Simulation summary

[optB86b-vdW on r²SCAN geometries] titanium nitride TiN (Fm-3m), Ni diffusion by exchange with a vacancy, on N's site, paired with a vacancy of N, rich limits set by the pure elements or spontaneous vacancies, ignoring other compounds (remark: the same calculation in r2SCAN missed its lab check; diffusion in real samples may be far faster): activation energy of diffusion with equilibrium vacancies (Ti-rich) = 2.75 eV, activation energy of diffusion with equilibrium vacancies (N-rich) = 5.26 eV
[RPBE on r²SCAN geometries] tungsten silicide WSi2 (I4/mmm), Mg diffusion by exchange with a vacancy, on Si's site, paired with a vacancy of Si, rich limits set by the pure elements or spontaneous vacancies, ignoring other compounds (remark: the same calculation in r2SCAN missed its lab check; may not be converged with the cell's size; diffusion in real samples may be far faster): activation energy of diffusion with equilibrium vacancies (W-rich) = 2.18 eV, activation energy of diffusion with equilibrium vacancies (Si-rich) = 2.63 eV
[DFT (r2SCAN)] Mo (Im-3m), Ti diffusion by exchange with a vacancy, on Mo's site, paired with a vacancy of Mo (remark: this method missed its lab check on differences between solutes): activation energy of diffusion with equilibrium vacancies = 4.60 eV, activation energy of diffusion at a fixed vacancy concentration = 1.49 eV
[optB86b-vdW on r²SCAN geometries] Ru-Al compound RuAl (Pm-3m), V_{Al} migration, self-diffusion, rich limits set by the pure elements or spontaneous vacancies, ignoring other compounds (remark: the same calculation in r2SCAN missed its lab check; a structure wasn't relaxed in its final electronic state; the vacancy wasn't relaxed in its final electronic state; diffusion in real samples may be far faster): activation energy of diffusion with equilibrium vacancies (Ru-rich) = 5.42 eV, activation energy of diffusion with equilibrium vacancies (Al-rich) = 6.68 eV